transition-state theory on rev-vdW-DF2//r²SCAN+rVV10 gives the reaction HfCl4 → HfCl3* + Cl* (dissociative adsorption) on bare monoclinic ZrO₂(1̄11) (1.33 nm² cell) (remark: r2SCAN+rVV10 missed its lab check on barriers; a lower path may exist) a log10 k (s⁻¹) for barrier crossing from the adsorbed state, 100 °C of 1.9, a log10 k (s⁻¹) for barrier crossing from the adsorbed state, 200 °C of 4.1, a log10 k (s⁻¹) for barrier crossing from the adsorbed state, 300 °C of 5.6 and a log10 k (s⁻¹) for barrier crossing from the adsorbed state, 400 °C of 6.6. ωB97M-V//PBE0-D3(BJ) gives the gas-phase reaction SiH3Cl → SiHCl + H2 (remark: not checked against measurements) a ΔH_298K of reaction of 191.5 kJ/mol.